DFT results

| compound | space group | functional | scandium 3d density of states at the Fermi energy per eV per scandium atom | cobalt 3d density of states at the Fermi energy per eV per cobalt atom | platinum 5d density of states at the Fermi energy per eV per platinum atom |
|---|---|---|---|---|---|
| Sc3CoPt2 | Cmmm | r²SCAN | 0.39 | 0.14 | 0.16 |